[TASK] AlSbSe4 (space group C2/m), neutral Al interstitial, 36-atom cell: mean density of states in a window of roughly ±0.4 eV centred on EF = 0.155 states/eV per atom
[r²SCAN] LaPtGe2 (space group Cmcm): mean density of states in a window of roughly ±0.4 eV centred on EF = 0.351 states/eV per atom
[GGA-PBEsol] NbMo2Se4Te2, molybdenum-site chromium (next to 6 Se) in a sheet, on 1 of 6 sublattice sites (remark: doubtful: the cells may differ in a second way, such as a distortion that only some of them made, so their differences needn't come from the stated change): mean density of states in a window of roughly ±0.4 eV centred on EF = 0.459 states/eV per atom
[r²SCAN] orthorhombic ordered LaAs0.8Sb0.2 (space group Immm, orthorhombic), neutral antimony vacancy, 50-atom supercell: mean density of states in a window of roughly ±0.4 eV centred on EF = 0.201 states/eV per atom
[MS-PBEl] φ-AgIn2 (space group I4/mcm), Ca substituting for In, 1 in 16: mean density of states in a window of roughly ±0.4 eV centred on EF = 0.374 states/eV per atom
[rev-vdW-DF2] tetragonal Ba2Ag4SnGe3 (space group P-4m2, tetragonal), neutral native germanium interstitial, 30-atom supercell: mean density of states in a window of roughly ±0.4 eV centred on EF = 0.399 states/eV per atom
[r2SCAN+rVV10] cubic Ti3Sn (space group Pm-3m, cubic), titanium-site iron, on 1 of 24 sublattice sites: mean density of states in a window of roughly ±0.4 eV centred on EF = 0.976 states/eV per atom, spin polarization around the Fermi energy = 2.33 %, net spin magnetization integrated over the cell = 2.342 μB, highest spin moment of any atom = 2.818 μB
[GGA-PBEsol] Hf5C3Sn2 (space group C2/m), neutral Hf vacancy (site 3 of 3), 30-atom cell: mean density of states in a window of roughly ±0.4 eV centred on EF = 0.308 states/eV per atom
[GGA-PBEsol] rhombohedral Nb3W3PtAl (space group R3, rhombohedral): mean density of states in a window of roughly ±0.4 eV centred on EF = 1.027 states/eV per atom, mixing energy relative to W6PtAl and Nb6PtAl in the Pm-3 structure = 30.13 meV per atom
[GAM] Si2CGe (space group Pmc21), neutral Si vacancy (site 2 of 4), 32-atom cell: mean density of states in a window of roughly ±0.4 eV centred on EF = 0.151 states/eV per atom
[r²SCAN] triclinic HfNiZn11 (space group P-1, triclinic), neutral carbon interstitial defect, 26-atom supercell: mean density of states in a window of roughly ±0.4 eV centred on EF = 0.264 states/eV per atom
[DFT-LDA] trigonal Sn4S3SeTe4 (space group P3m1, trigonal), neutral tellurium vacancy (site 1 of 4), 36-atom supercell (remark: doubtful: the cells may differ in a second way, such as a distortion that only some of them made, so their differences needn't come from the stated change): mean density of states in a window of roughly ±0.4 eV centred on EF = 0.302 states/eV per atom